VFeRb2O5 (space group P212121) / r2SCAN meta-GGA / computed bandgap energy 2.6 eV
TlCaF3 (space group R3c) / HSE06 hybrid DFT / computed bandgap energy 5.7 eV
BaRaSiSeS3 (space group Pnma) / DD-RSH-CAM with spin-orbit coupling / computed bandgap energy 4.5 eV
YCoB4 (space group Imma) / r2SCAN meta-GGA / computed bandgap energy 0.0 eV
VCr4FeS8 (space group P2/m) / HSE06 hybrid DFT / computed bandgap energy 1.7 eV
PdRb2P2 (space group Cmcm) / HSE06 hybrid DFT / computed bandgap energy 1.8 eV
SnHgCa (space group P63mc) / r2SCAN meta-GGA / computed bandgap energy 0.0 eV
Li4NbS2Cl3 (space group P-6m2) / r2SCAN+rVV10 / computed bandgap energy 1.1 eV